Calculated properties

TiNbN (P4/nmm); HSEsol; volume: 12.3 Å³ per atom
YAuGa (P63mc), on the lattice of YAuSi; MACE-MPA-0 (machine-learned potential) (remark: without LO-TO splitting); highest zone-center phonon frequency: 229 cm⁻¹
rhombohedral GaInSc2N4 (R3m); B1WC; calculated smallest direct gap: 2.570 eV
cubic Zn2Ni6N (Fm-3m); rev-vdW-DF2; formation energy: -0.22 eV per atom